DFT results

Task: estimate the LDA result for rock salt ErSb (space group Fm-3m, cubic) (+1% biaxial strain in the (111) plane).
Answer: total magnetic moment per atom 1.32 μB per atom

Task: estimate the LDA (VWN) result for D022 TiAl$_3$.
Answer: mean density of states in a window of roughly ±0.2 eV centred on E$_F$ 0.442 states/eV per atom and mean Fermi velocity ⟨v$_F$⟩ 4.533 10⁵ m/s

Q: What does PET-OMat-S (machine-learned potential) give for Ga$_2$AlNAs$_2$ (space group Imm2, orthorhombic) (remark: without LO-TO splitting)?
A: The highest Γ-point phonon frequency is 446 cm⁻¹.

Q: What does LDA give for ordered Mg$_{0.5}$Zn$_{0.5}$Te (space group P3m1, trigonal) (-2.4% biaxial strain in the (0001) plane)?
A: The mean atomic volume is 29.4 Å³ per atom.

Q: What does r²SCAN give for a sheet of MoTeSe?
A: The a-axis length is 3.435 angstrom, the unit-cell parameter b is 5.931 angstrom, the avg. NN distance r$_{NN}$ is 2.596 angstrom and the thickness between the outermost atoms is 3.741 angstrom.

Q: What does GGA-PBE give for a two-dimensional (2D) nanosheet of SnPt$_2$Se$_6$?
A: The conduction band minimum below the vacuum level is 4.37 eV.

Q: What does LDA give for ordered MgS$_{0.25}$Se$_{0.25}$Te$_{0.5}$ (space group P-42m, tetragonal) (+1% biaxial strain in the (001) plane)?
A: The calculated direct gap E$_g$,dir is 1.810 eV.

Q: What does GGA-PBE give for Co$_3$Ni$_2$Ge$_2$Si$_3$ (space group Cmmm, orthorhombic) (remark: doubtful: it includes the strain energy of another functional's geometry)?
A: The formation enthalpy is -0.26 eV per atom.

Task: estimate the GGA-PBE result for cubic ZrC.
Answer: mean density of states in a window of roughly ±0.2 eV centred on E$_F$ 0.154 states/eV per atom and mean Fermi velocity ⟨v$_F$⟩ 5.604 10⁵ m/s

Q: What does PW91 give for ZrN (space group P6$_3$/mmc, hexagonal) (-3% uniaxial strain along [1-100]) (remark: doubtful)?
A: The mean Fermi velocity ⟨v$_F$⟩ is 4.704 10⁵ m/s.

Task: estimate the PET-MAD-S 1.6 (machine-learned potential) result for NbMoCN (space group P3m1).
Answer: formation enthalpy -0.58 eV per atom

Task: estimate the HSE06@PBE result for GeSiN$_2$O (space group P2$_1$, monoclinic).
Answer: calculated energy band gap 5.21 eV